First-principles data

Ca2OsBiO6 (space group R-3), under biaxial strain of -3% in the (0001) plane by r2SCAN meta-GGA => largest spin moment on one atom 2.141 μB, median energy of the optical transitions 5.164 eV, energy relative to the unstrained cell 23.67 meV/atom, mean in-plane stress, positive in tension -9.012 GPa
NaZn2AlSe4 (space group I-42m) by vdW-DF => mean electron mass 0.15 electron masses
Mo3InO9 (space group P6mm), +2.4% uniaxial strain parallel to [0001] by DFT (PBEsol) => density of states within about 0.4 eV of the Fermi level 0.312 states/eV per atom, spin polarisation near the Fermi level 14.54 %, largest spin moment on one atom 0.206 μB, energy relative to the unstrained cell 1.472 meV/atom, uniaxial stress, positive in tension 1.671 GPa
Cr4Fe2PtNi3 (space group P4mm) by r2SCAN meta-GGA (remark: doubtful: it relaxed to a cell whose proportions differ from the given one's by over 8%) => net moment 1.09 μB per atom
Ti3NiTe6 (space group R-3) by r2SCAN meta-GGA => elastic constant C33 86.45 GPa, elastic constant C44 34.30 GPa, Poisson's ratio (Hill average) 0.245, longitudinal speed of sound in a polycrystal 3.817 km/s, transverse speed of sound in a polycrystal 2.218 km/s, elastic Debye temperature 253.2 K
Mg4SSe2Te (space group C222), +1.6% uniaxial strain parallel to [001] by DFT (PBEsol) => hole mass (harmonic mean over directions) 1.373 m_e, energy relative to the unstrained cell 0.490 meV/atom, uniaxial stress, positive in tension 0.387 GPa
WAl8 (space group I4/mmm), under biaxial strain of -1% in the (001) plane by r2SCAN meta-GGA => density of states within about 0.2 eV of the Fermi level 0.466 states/eV per atom, energy relative to the unstrained cell 1.965 meV/atom, mean in-plane stress, positive in tension -1.994 GPa
epsilon-tellurium tetraiodide, under biaxial strain of -1.2% in the (001) plane by DFT-LDA (remark: doubtful) => hole mass (harmonic mean over directions) 1.684 m_e
β-indium monoselenide, under biaxial strain of +1% in the (0001) plane by r²SCAN+D3(BJ) => lowest optical phonon at the zone centre (negative if imaginary) 17.22 cm⁻¹
Sc3RuIr2In3 (space group P-62m) by PET-OMAD-S (machine-learned potential) => shear modulus (Hill average) 40.56 GPa, Young's modulus (Hill average) 110.2 GPa, elastic constant C11 195.8 GPa, elastic constant C12 143.8 GPa, elastic constant C13 91.84 GPa, elastic constant C33 154.7 GPa
MoFe2Pt3 (space group P4/mmm), under biaxial strain of -0.8% in the (001) plane by DFT (PBEsol) (remark: doubtful) => energy relative to the unstrained cell 2.095 meV/atom
Cs2NbBr6 (space group C2/m), in the unit cell of Tl2NbBr6 by DFT (PBEsol) => density of states within about 0.2 eV of the Fermi level 0.915 states/eV per atom
carbon dioxide-III (space group Cmce), P = 4 GPa by HSE06+D3 => mean electron mass 0.94 electron masses
ScY2GaN4 (space group Cmmm), in the unit cell of ScIn2GaN4 by LAK => hole mass (harmonic mean over directions) 0.450 m_e
SZO (space group R3c) by DFT (PBEsol) => calculated band gap 3.69 eV
Sc2InS (space group R-3m) by DFT-LDA (remark: without LO-TO splitting) => top optical phonon 385 cm⁻¹
skutterudite CeRu4Sb12 by WC (remark: doubtful: the gap is so narrow that the bands may be crossed or inverted) => calculated smallest direct gap 0.146 eV [observed: optical gap = 0.05 eV (filled skutterudite, optical)]
LiNbRuGe (space group F-43m), in the unit cell of LiNbRuSi by DFT (PBEsol) => mean distance to the nearest neighbour 2.591 Å, mean distance from the Ge site to its 8 nearest neighbours 2.591 Å
PdRuF6 (space group P-3) by r2SCAN meta-GGA => density of states within about 0.4 eV of the Fermi level 0.356 states/eV per atom, largest spin moment on one atom 1.234 μB
Co3Ni2 (space group P4/mmm) by vdW-DF-cx => net moment 1.24 μB per atom [observed: Co0.6Ni0.4 (alloy, Fm-3m): saturation moment per atom = 1.33 μB]
ScPt2Ga (space group Cmcm) by MACE-MPA-0 (machine-learned potential) => shear modulus (Hill average) 52.04 GPa, Young's modulus (Hill average) 139.1 GPa, Poisson's ratio (Hill average) 0.337, longitudinal speed of sound in a polycrystal 4.123 km/s, transverse speed of sound in a polycrystal 2.047 km/s, elastic Debye temperature 266.6 K
Cu2ZnGa2S5 (space group Cm), under biaxial strain of +1.2% in the (010) plane by r2SCAN meta-GGA => longest distance from Ga to its first shell of neighbours 2.339 Å, strain normal to the (010) plane -0.861 %
WIr2Co (space group Amm2) by SCAN => net moment 0.31 μB per atom
Ca4SnTe5 (space group I4/mmm), P = 6 GPa by r2SCAN meta-GGA => hole mass (harmonic mean over directions) 0.068 m_e